Crystal & Space group & Theory & Mean distance from Ce to its 4 nearest neighbours [Å] \\
\hline
LaCeCuO4 & Cmcm, no. 63 & GGA-PBEsol & 2.284 \\